Relaxed structures from a DFT study of the reaction Ge-H* + InMe3 → Ge-Me* + InHMe2 (ligand's swap with surface hydrogen) on Ge(100)-(2×1), with one H on each dimer atom

They can include metastable forms and reference structures, such as a clean host or a free molecule. Learned potentials proposed many of the starting structures, and made any amorphous part.

A slab (C3Ge56H33In), relaxed in r2SCAN+rVV10 with the first 32 atoms held:
93
Lattice="11.3135 0 0 0 11.3135 0 0 0 27.5" pbc="T T F"
H 3.677 0.849 6.007
H 9.331 0.846 6
H 4.808 1.98 6.007
H 10.467 1.982 6
H 0.846 3.674 6
H 6.505 3.677 6.007
H 1.982 4.811 6
H 7.637 4.808 6.007
H 3.674 6.503 6
H 9.334 6.505 6.007
H 4.811 7.639 6
H 10.465 7.637 6.007
H 0.849 9.334 6.007
H 6.503 9.331 6
H 1.98 10.465 6.007
H 7.639 10.467 6
Ge 2.828 0 6.937
Ge 8.485 0 6.937
Ge 0 2.828 6.937
Ge 5.657 2.828 6.937
Ge 2.828 5.657 6.937
Ge 8.485 5.657 6.937
Ge 0 8.485 6.937
Ge 5.657 8.485 6.937
Ge 1.414 1.414 8.352
Ge 7.071 1.414 8.352
Ge 4.243 4.243 8.352
Ge 9.899 4.243 8.352
Ge 1.414 7.071 8.352
Ge 7.071 7.071 8.352
Ge 4.243 9.899 8.352
Ge 9.899 9.899 8.352
Ge 11.29 0.021 9.757
Ge 2.808 2.849 9.758
Ge 8.507 2.806 9.758
Ge 0.022 5.635 9.759
Ge 5.636 5.679 9.757
Ge 2.851 8.464 9.758
Ge 8.461 8.508 9.758
Ge 5.679 11.291 9.759
Ge 4.243 1.413 11.086
Ge 7.069 4.241 11.082
Ge 9.898 7.073 11.084
Ge 1.416 9.902 11.082
Ge 9.896 1.41 11.252
Ge 1.416 4.241 11.252
Ge 4.247 7.074 11.253
Ge 7.07 9.899 11.257
Ge 5.659 2.826 12.447
Ge 8.482 5.657 12.444
Ge 0.001 8.487 12.444
Ge 2.829 11.311 12.448
Ge 8.479 0.003 12.72
Ge 0 2.821 12.706
Ge 2.836 5.657 12.706
Ge 5.654 8.492 12.721
Ge 1.493 1.33 14
Ge 6.984 1.499 14.015
Ge 4.327 4.163 13.999
Ge 9.814 4.312 13.989
Ge 7.139 6.979 14.008
Ge 1.346 7.156 13.99
Ge 9.991 9.831 14.007
Ge 4.157 9.986 14.016
Ge 10.814 6.156 15.238
Ge 9.054 7.917 15.207
Ge 5.113 0.544 15.269
Ge 3.351 2.306 15.254
Ge 7.96 3.359 15.266
Ge 6.19 5.114 15.27
Ge 2.297 9.011 15.268
Ge 0.541 10.781 15.271
H 8.369 0.05 16.493
H 5.61 8.646 16.467
H 5.47 0.186 16.717
H 2.969 2.687 16.695
H 8.353 2.997 16.705
H 5.812 5.484 16.712
H 11.164 5.806 16.693
H 8.749 8.225 16.706
H 2.659 8.619 16.708
H 0.17 11.158 16.713
C 5.664 8.643 17.559
C 8.332 11.311 17.585
H 7.654 0.781 17.928
H 5.469 7.632 17.915
H 4.873 9.3 17.928
H 9.328 0.202 17.977
In 7.61 9.358 18.228
H 8.456 7.211 19.738
H 9.748 8.428 19.701
C 8.672 8.278 19.787
H 8.355 8.645 20.766

A slab (C3Ge56H33In), relaxed in r2SCAN+rVV10 with the first 32 atoms held:
93
Lattice="11.3135 0 0 0 11.3135 0 0 0 27.5" pbc="T T F"
H 3.677 0.849 6.007
H 9.331 0.846 6
H 4.808 1.98 6.007
H 10.467 1.982 6
H 0.846 3.674 6
H 6.505 3.677 6.007
H 1.982 4.811 6
H 7.637 4.808 6.007
H 3.674 6.503 6
H 9.334 6.505 6.007
H 4.811 7.639 6
H 10.465 7.637 6.007
H 0.849 9.334 6.007
H 6.503 9.331 6
H 1.98 10.465 6.007
H 7.639 10.467 6
Ge 2.828 0 6.937
Ge 8.485 0 6.937
Ge 0 2.828 6.937
Ge 5.657 2.828 6.937
Ge 2.828 5.657 6.937
Ge 8.485 5.657 6.937
Ge 0 8.485 6.937
Ge 5.657 8.485 6.937
Ge 1.414 1.414 8.352
Ge 7.071 1.414 8.352
Ge 4.243 4.243 8.352
Ge 9.899 4.243 8.352
Ge 1.414 7.071 8.352
Ge 7.071 7.071 8.352
Ge 4.243 9.899 8.352
Ge 9.899 9.899 8.352
Ge 11.292 0.023 9.757
Ge 2.806 2.85 9.759
Ge 8.507 2.809 9.757
Ge 0.021 5.634 9.758
Ge 5.636 5.68 9.758
Ge 2.854 8.462 9.755
Ge 8.462 8.506 9.758
Ge 5.677 11.29 9.757
Ge 4.242 1.412 11.083
Ge 7.071 4.244 11.085
Ge 9.896 7.068 11.084
Ge 1.422 9.902 11.077
Ge 9.9 1.419 11.25
Ge 1.414 4.243 11.255
Ge 4.244 7.072 11.255
Ge 7.066 9.895 11.254
Ge 5.656 2.828 12.441
Ge 0.009 8.483 12.43
Ge 2.832 11.31 12.45
Ge 8.484 5.656 12.455
Ge 8.478 0.007 12.699
Ge 0.001 2.829 12.716
Ge 2.831 5.657 12.713
Ge 5.651 8.487 12.724
Ge 1.498 1.331 14.002
Ge 6.986 1.496 13.997
Ge 4.327 4.158 14
Ge 9.815 4.32 14.012
Ge 7.137 6.977 14.016
Ge 1.338 7.16 13.997
Ge 9.994 9.835 13.967
Ge 4.156 9.982 14.021
Ge 9.042 7.955 15.2
Ge 5.129 0.535 15.266
Ge 3.361 2.297 15.26
Ge 7.954 3.346 15.268
Ge 6.184 5.106 15.277
Ge 10.798 6.184 15.259
Ge 2.286 9.019 15.272
Ge 0.525 10.785 15.257
H 5.61 8.401 16.479
H 5.517 0.18 16.71
H 2.981 2.67 16.702
H 8.33 2.954 16.705
H 5.793 5.468 16.715
H 11.159 5.843 16.714
H 8.729 8.421 16.655
H 2.639 8.64 16.716
H 0.12 11.158 16.693
H 8.472 5.516 17.628
C 5.519 8.344 17.568
H 4.81 7.547 17.8
H 5.116 9.293 17.923
In 7.471 7.939 18.454
C 8.197 5.892 18.616
H 8.395 10.502 18.843
H 7.42 5.235 19.011
H 9.076 5.83 19.259
C 8.529 9.581 19.41
H 9.594 9.367 19.495
H 8.131 9.741 20.414

A slab (C3Ge56H33In), relaxed in r2SCAN+rVV10 with the first 32 atoms held:
93
Lattice="11.3135 0 0 0 11.3135 0 0 0 27.5" pbc="T T F"
H 3.677 0.849 6.007
H 9.331 0.846 6
H 4.808 1.98 6.007
H 10.467 1.982 6
H 0.846 3.674 6
H 6.505 3.677 6.007
H 1.982 4.811 6
H 7.637 4.808 6.007
H 3.674 6.503 6
H 9.334 6.505 6.007
H 4.811 7.639 6
H 10.465 7.637 6.007
H 0.849 9.334 6.007
H 6.503 9.331 6
H 1.98 10.465 6.007
H 7.639 10.467 6
Ge 2.828 0 6.937
Ge 8.485 0 6.937
Ge 0 2.828 6.937
Ge 5.657 2.828 6.937
Ge 2.828 5.657 6.937
Ge 8.485 5.657 6.937
Ge 0 8.485 6.937
Ge 5.657 8.485 6.937
Ge 1.414 1.414 8.352
Ge 7.071 1.414 8.352
Ge 4.243 4.243 8.352
Ge 9.899 4.243 8.352
Ge 1.414 7.071 8.352
Ge 7.071 7.071 8.352
Ge 4.243 9.899 8.352
Ge 9.899 9.899 8.352
Ge 11.291 0.022 9.758
Ge 8.508 2.806 9.756
Ge 2.805 2.851 9.758
Ge 0.022 5.634 9.759
Ge 5.635 5.679 9.758
Ge 2.851 8.462 9.756
Ge 8.464 8.506 9.758
Ge 5.678 11.291 9.758
Ge 4.241 1.415 11.082
Ge 7.07 4.24 11.081
Ge 9.9 7.07 11.086
Ge 1.418 9.9 11.08
Ge 9.901 1.417 11.253
Ge 1.413 4.243 11.257
Ge 4.24 7.069 11.253
Ge 7.072 9.898 11.252
Ge 2.828 0.001 12.444
Ge 5.655 2.828 12.443
Ge 8.486 5.65 12.445
Ge 0.008 8.484 12.442
Ge 8.482 0.006 12.708
Ge -0.001 2.828 12.719
Ge 2.828 5.657 12.717
Ge 5.651 8.487 12.71
Ge 1.498 1.33 14.006
Ge 6.986 1.498 14.001
Ge 4.326 4.157 14.003
Ge 9.811 4.321 14.012
Ge 7.136 6.974 13.993
Ge 1.336 7.158 14.01
Ge 9.996 9.834 13.988
Ge 4.159 9.984 14.001
Ge 9.023 7.951 15.203
Ge 5.129 0.528 15.264
Ge 3.363 2.294 15.264
Ge 7.95 3.351 15.273
Ge 6.183 5.117 15.273
Ge 10.789 6.182 15.268
Ge 2.305 9.019 15.272
Ge 0.537 10.783 15.273
H 8.586 8.399 16.63
H 5.51 0.148 16.705
H 2.985 2.674 16.705
H 8.324 2.958 16.71
H 5.794 5.509 16.707
H 11.149 5.824 16.717
H 2.697 8.644 16.709
H 0.143 11.166 16.708
H 8.501 5.503 17.539
H 0.215 8.383 17.625
C 8.534 5.77 18.599
C 11.197 8.42 18.666
In 9.093 7.869 18.778
H 6.616 9.073 18.896
H 7.866 10.334 18.896
H 7.548 5.578 19.024
H 0.058 9.428 19.043
H 9.266 5.119 19.079
H 0.5 7.716 19.229
C 7.591 9.356 19.293
H 7.505 9.442 20.378

A slab (C3Ge56H33In), relaxed in r2SCAN+rVV10 with the first 32 atoms held:
93
Lattice="11.3135 0 0 0 11.3135 0 0 0 27.5" pbc="T T F"
H 3.677 0.848 6.007
H 9.331 0.846 6
H 4.808 1.98 6.007
H 10.467 1.982 6
H 0.846 3.674 6
H 6.505 3.677 6.007
H 1.982 4.811 6
H 7.637 4.808 6.007
H 3.674 6.503 6
H 9.334 6.505 6.007
H 4.811 7.639 6
H 10.465 7.637 6.007
H 0.848 9.334 6.007
H 6.503 9.331 6
H 1.98 10.465 6.007
H 7.639 10.467 6
Ge 2.828 0 6.937
Ge 8.485 0 6.937
Ge 0 2.828 6.937
Ge 5.657 2.828 6.937
Ge 2.828 5.657 6.937
Ge 8.485 5.657 6.937
Ge 0 8.485 6.937
Ge 5.657 8.485 6.937
Ge 1.414 1.414 8.352
Ge 7.071 1.414 8.352
Ge 4.243 4.243 8.352
Ge 9.899 4.243 8.352
Ge 1.414 7.071 8.352
Ge 7.071 7.071 8.352
Ge 4.243 9.899 8.352
Ge 9.899 9.899 8.352
Ge 11.29 0.021 9.756
Ge 2.808 2.849 9.757
Ge 8.507 2.806 9.757
Ge 0.022 5.635 9.759
Ge 5.635 5.68 9.757
Ge 2.851 8.463 9.757
Ge 8.461 8.509 9.758
Ge 5.679 11.291 9.759
Ge 4.243 1.413 11.085
Ge 7.069 4.241 11.081
Ge 9.898 7.073 11.082
Ge 1.415 9.901 11.08
Ge 9.896 1.41 11.252
Ge 1.416 4.241 11.252
Ge 4.246 7.074 11.252
Ge 7.071 9.9 11.257
Ge 5.659 2.827 12.445
Ge 8.483 5.657 12.441
Ge 0 8.488 12.441
Ge 2.829 11.311 12.445
Ge 8.478 0.003 12.72
Ge 0 2.821 12.704
Ge 2.835 5.657 12.704
Ge 5.653 8.492 12.72
Ge 1.494 1.33 13.996
Ge 6.984 1.5 14.013
Ge 4.327 4.163 13.996
Ge 9.814 4.312 13.987
Ge 7.139 6.978 14.003
Ge 1.345 7.157 13.988
Ge 9.991 9.831 14.005
Ge 4.157 9.986 14.013
Ge 10.814 6.157 15.235
Ge 9.052 7.917 15.204
Ge 5.112 0.544 15.265
Ge 3.35 2.307 15.251
Ge 7.96 3.361 15.265
Ge 6.188 5.116 15.267
Ge 2.297 9.011 15.266
Ge 0.541 10.782 15.268
H 8.361 0.041 16.471
H 5.619 8.613 16.491
H 5.469 0.186 16.712
H 2.969 2.687 16.692
H 8.352 3.002 16.705
H 5.81 5.489 16.708
H 11.163 5.806 16.691
H 8.743 8.225 16.702
H 2.658 8.62 16.705
H 0.17 11.159 16.709
C 8.327 0.005 17.563
C 5.666 8.647 17.583
H 9.324 0.219 17.95
H 7.647 0.791 17.897
H 4.878 9.32 17.925
H 5.464 7.648 17.97
In 7.615 9.371 18.233
H 9.778 8.435 19.658
H 8.461 7.251 19.785
C 8.703 8.314 19.789
H 8.434 8.723 20.765

A slab (CGe56H26), relaxed in r2SCAN+rVV10 with the first 32 atoms held:
83
Lattice="11.3135 0 0 0 11.3135 0 0 0 27.5" pbc="T T F"
H 3.677 0.849 6.007
H 9.331 0.846 6
H 4.808 1.98 6.007
H 10.467 1.982 6
H 0.846 3.674 6
H 6.505 3.677 6.007
H 1.982 4.811 6
H 7.637 4.808 6.007
H 3.674 6.503 6
H 9.334 6.505 6.007
H 4.811 7.639 6
H 10.465 7.637 6.007
H 0.849 9.334 6.007
H 6.503 9.331 6
H 1.98 10.465 6.007
H 7.639 10.467 6
Ge 2.828 0 6.937
Ge 8.485 0 6.937
Ge 0 2.828 6.937
Ge 5.657 2.828 6.937
Ge 2.828 5.657 6.937
Ge 8.485 5.657 6.937
Ge 0 8.485 6.937
Ge 5.657 8.485 6.937
Ge 1.414 1.414 8.352
Ge 7.071 1.414 8.352
Ge 4.243 4.243 8.352
Ge 9.899 4.243 8.352
Ge 1.414 7.071 8.352
Ge 7.071 7.071 8.352
Ge 4.243 9.899 8.352
Ge 9.899 9.899 8.352
Ge 11.291 0.022 9.757
Ge 8.507 2.807 9.757
Ge 2.806 2.851 9.757
Ge 0.023 5.634 9.757
Ge 5.635 5.679 9.758
Ge 2.85 8.463 9.757
Ge 8.463 8.507 9.758
Ge 5.679 11.291 9.757
Ge 4.243 1.414 11.082
Ge 7.073 4.245 11.083
Ge 9.9 7.071 11.082
Ge 1.413 9.898 11.083
Ge 9.9 1.415 11.252
Ge 1.415 4.243 11.254
Ge 4.242 7.071 11.253
Ge 7.071 9.899 11.254
Ge 2.829 -0.001 12.442
Ge 5.658 2.829 12.442
Ge 8.487 5.658 12.445
Ge -0.001 8.484 12.445
Ge 8.488 -0.001 12.711
Ge 0 2.829 12.713
Ge 2.829 5.657 12.713
Ge 5.659 8.482 12.712
Ge 1.497 1.331 13.999
Ge 6.991 1.498 13.998
Ge 4.326 4.16 14
Ge 9.82 4.328 14.003
Ge 7.162 6.994 14.004
Ge 1.331 7.152 14.003
Ge 9.976 9.809 14.002
Ge 4.161 9.981 13.999
Ge 5.127 0.532 15.256
Ge 3.36 2.296 15.259
Ge 7.955 3.361 15.258
Ge 6.191 5.128 15.256
Ge 10.776 6.196 15.261
Ge 9.008 7.964 15.293
Ge 2.297 9.017 15.258
Ge 0.529 10.781 15.254
H 5.504 0.156 16.7
H 2.986 2.67 16.704
H 8.329 2.982 16.702
H 5.811 5.497 16.702
H 11.159 5.812 16.703
H 2.673 8.644 16.703
H 0.16 11.161 16.7
C 8.511 8.461 17.13
H 7.703 9.192 17.1
H 9.371 8.895 17.638
H 8.178 7.577 17.673

A slab (CGe56H26), relaxed in r2SCAN+rVV10 with the first 32 atoms held:
83
Lattice="11.3135 0 0 0 11.3135 0 0 0 27.5" pbc="T T F"
H 3.677 0.849 6.007
H 9.331 0.846 6
H 4.808 1.98 6.007
H 10.467 1.982 6
H 0.846 3.674 6
H 6.505 3.677 6.007
H 1.982 4.811 6
H 7.637 4.808 6.007
H 3.674 6.503 6
H 9.334 6.505 6.007
H 4.811 7.639 6
H 10.465 7.637 6.007
H 0.849 9.334 6.007
H 6.503 9.331 6
H 1.98 10.465 6.007
H 7.639 10.467 6
Ge 2.828 0 6.937
Ge 8.485 0 6.937
Ge 0 2.828 6.937
Ge 5.657 2.828 6.937
Ge 2.828 5.657 6.937
Ge 8.485 5.657 6.937
Ge 0 8.485 6.937
Ge 5.657 8.485 6.937
Ge 1.414 1.414 8.352
Ge 7.071 1.414 8.352
Ge 4.243 4.243 8.352
Ge 9.899 4.243 8.352
Ge 1.414 7.071 8.352
Ge 7.071 7.071 8.352
Ge 4.243 9.899 8.352
Ge 9.899 9.899 8.352
Ge 11.292 0.022 9.758
Ge 8.507 2.807 9.758
Ge 2.806 2.851 9.758
Ge 0.023 5.634 9.757
Ge 5.635 5.679 9.758
Ge 2.85 8.463 9.758
Ge 8.463 8.507 9.757
Ge 5.679 11.292 9.757
Ge 4.242 1.415 11.083
Ge 7.072 4.244 11.084
Ge 9.9 7.071 11.081
Ge 1.413 9.898 11.084
Ge 9.9 1.415 11.253
Ge 1.414 4.243 11.254
Ge 4.242 7.071 11.253
Ge 7.071 9.9 11.253
Ge 2.828 0 12.444
Ge 5.657 2.829 12.444
Ge 8.488 5.659 12.445
Ge -0.001 8.483 12.445
Ge 8.488 0 12.711
Ge -0.001 2.829 12.714
Ge 2.828 5.658 12.714
Ge 5.658 8.483 12.711
Ge 1.497 1.331 14.002
Ge 6.991 1.498 13.999
Ge 4.326 4.16 14.002
Ge 9.819 4.329 14.004
Ge 7.164 6.996 14
Ge 1.329 7.152 14.005
Ge 9.975 9.808 14
Ge 4.16 9.98 13.999
Ge 5.129 0.529 15.256
Ge 3.362 2.296 15.261
Ge 7.954 3.363 15.258
Ge 6.191 5.131 15.254
Ge 10.771 6.2 15.261
Ge 9 7.971 15.3
Ge 2.295 9.018 15.259
Ge 0.526 10.78 15.254
H 5.508 0.15 16.699
H 2.985 2.672 16.705
H 8.33 2.985 16.702
H 5.813 5.504 16.7
H 11.153 5.818 16.705
H 2.674 8.643 16.703
H 0.153 11.158 16.7
C 8.493 8.477 17.141
H 7.424 8.322 17.281
H 8.73 9.526 17.311
H 9.04 7.865 17.856

A molecule (C2H7In), relaxed in r2SCAN+rVV10:
10
C2H7In
H -1.11 -0.637 -2.172
In -0.343 -0.2 -0.675
C -1.411 -0.474 1.186
H -1.654 -1.529 1.322
H -2.352 0.076 1.161
H -0.826 -0.135 2.04
C 1.66 0.612 -0.701
H 2.064 0.72 0.304
H 2.322 -0.027 -1.286
H 1.649 1.594 -1.179
